When LaSc7 (space group P-6m2) is calculated with DFT (r2SCAN), the calculated energy gap is 0.00 eV. We ran PET-OMat-S (machine-learned potential) on Au2LiCsS2 (space group C2/m, #12) and found that its isotropic shear modulus μ (Hill approximation) is 4.79 GPa, its Hill-averaged Young's modulus is 12.33 GPa, its highest zone-center phonon frequency of the computed cell is 497.8 cm⁻¹, its isotropic Poisson ratio (VRH) is 0.287, its speed of sound (longitudinal, polycrystalline) is 1.779 km/s and its polycrystalline shear wave velocity is 0.972 km/s. When W2TiZrN2(010) (space group Amm2, #38) (10.6 Å thin film) is calculated with DFT (r2SCAN) (remark: doubtful: it includes the strain energy of another functional's geometry), the E_surf is 2.38 J/m^2. When InAgRbCsBr6 (space group F-43m, #216) is calculated with DFT (PBEsol), the E_f is -1.27 eV atom⁻¹.